DFT results

[DFT (r2SCAN)] Pd3Au3Al2 in P-62m: mean Bader basin volume (Pd) = 18.2 Å³, mean Bader basin volume (Au) = 19.4 Å³, mean Bader basin volume (Al) = 6.4 Å³
[DFT (r2SCAN)] NiPtSb in P21/m: volume = 15.9 Å³ per atom
[DFT (r2SCAN)] La12Ni6In in Im-3: absorption of a small sphere in water (400 to 700 nm) = 19 μm²/μm³, absorption of a small sphere in water (700 to 1350 nm) = 4.6 μm²/μm³
[DFT (r2SCAN)] CaCo4Si6 in I-42m: volume = 13.6 Å³ per atom
[DFT (r2SCAN)] YNiIn in P-62m: elastic constant (C11) = 128 GPa, elastic constant (C12) = 72.4 GPa, elastic constant (C13) = 81.7 GPa, elastic constant (C33) = 111 GPa, elastic constant (C44) = 54.1 GPa
[DFT (r2SCAN)] CuAmOS in P4/nmm: interband ε2 (0.5 eV) = 8.8, interband ε2 (0.75 eV) = 5.4, interband ε2 (1 eV) = 4.0, interband ε2 (1.25 eV) = 2.6, interband ε2 (1.5 eV) = 2.0, interband ε2 (2 eV) = 1.2
[r²SCAN+rVV10] SrUI6 in C2/c: volume = 46.0 Å³ per atom
[r²SCAN shifted to the HSE06 gap] La5YN6 in C2/m: refractive index at 589 nm (at 34° from a) = 2.67, refractive index at 589 nm (along b) = 2.72, refractive index at 589 nm (at 54° from c) = 2.73
[DFT (r2SCAN)] AcPd4H6 in P1: theoretical band gap with spin-orbit coupling = 0.00 eV
[DFT (r2SCAN)] HfTi3N2 in P-3m1: plasma frequency = 2.69 eV, rms Fermi velocity = 1.99 ×10⁵ m/s, resistivity times mean free path = 14.9 ×10⁻¹⁶ Ω m², lowest plasma frequency = 2.46 eV, highest plasma frequency = 2.80 eV, resistivity times mean free path along best axis = 14.1 ×10⁻¹⁶ Ω m²
[DFT (r2SCAN)] Pt6AlSn in P4/mmm: elastic constant (C11) = 325 GPa, elastic constant (C12) = 193 GPa, elastic constant (C13) = 184 GPa, elastic constant (C33) = 322 GPa, elastic constant (C44) = 88.2 GPa, elastic constant (C66) = 95.3 GPa
[hybrid DFT (HSE06)] Ba3CaTi2O8 in P-3m1: theoretical band gap = 5.93 eV
[DFT (r2SCAN)] Sc3AsSe2 in C2/m: shear modulus = 53.3 GPa, Young's modulus = 133 GPa, Poisson ratio = 0.24, density = 4.97 g/cm³, hydrostatic bulk modulus = 86.2 GPa, universal anisotropy index = 0.68
[DFT (r2SCAN)] PbCdS2 in R-3m: nearest neighbours (Cd–S) = 2.76 Å, nearest neighbours (Pb–S) = 2.96 Å
[r²SCAN+rVV10 shifted to the HSE06 gap] C8H6F3N5O2 in P-1: refractive index at 589 nm (at 50° from b) = 1.45, refractive index at 589 nm (at 40° from b) = 1.79, refractive index at 589 nm (at 44° from c) = 1.95
[r²SCAN+rVV10] C13H10CuN2O4 in P21: electron mass within layers = 7.3 m_e, electron density of states mass = 7.9 m_e, effective density of conduction states at 300 K = 5.6e+20 per cm³, distance to the next conduction band of its spin = 0.00 eV, distance to the conduction bottom of the other spin = 1.57 eV, hole mass = 21 m_e